Computed values

CCCHC(CF)O(ads) → CCCHC(C)O(ads) + F(ads) on Al/Cu-terminated θ-CuAl2(101)
functional: RPBE//rev-vdW-DF2
remark: the surface itself rearranges
activation barrier from the adsorbed reactant: 0.98 eV

gaseous NbCl3, name: niobium trichloride
functional: G0W0@ωB97X-D3(BJ)//ωB97X-D3(BJ)
remark: not checked against measurements
binding energy of occupied level 7 (counted from the highest, with levels of like energy grouped): 12.9 eV
binding energy of occupied level 8 (counted from the highest, with levels of like energy grouped): 13.4 eV
binding energy of occupied level 9 (counted from the highest, with levels of like energy grouped): 13.7 eV
binding energy of occupied level 10 (counted from the highest, with levels of like energy grouped): 14.1 eV
binding energy of occupied level 11 (counted from the highest, with levels of like energy grouped): 24.7 eV
binding energy of occupied level 12 (counted from the highest, with levels of like energy grouped): 25.3 eV

layered hexagonal (held flat) Zn0.67Mg0.33O with uncompensated vacancies on 4.17% of the O sites, zero stress, one Zn32Mg16O46 special quasirandom structure (SQS)
functional: r2SCAN+rVV10
effective coordination number of Zn: 4.3
mean bond length of Zn: 2.037 Å
effective coordination number of Mg: 4.8
mean bond length of Mg: 2.027 Å
effective coordination number of O: 4.6
mean bond length of O: 2.032 Å

the transition state of the gas-phase ligand exchange MoH2(EtCp)2 + Zn(C2H5)2 → MoH(C2H5)(EtCp)2 + ZnH(C2H5), singlet path
functional: ωB97X-D3(BJ)
Zn-H distance (forming bond): 1.60 Å
Zn-H Mayer bond order (forming bond): 0.79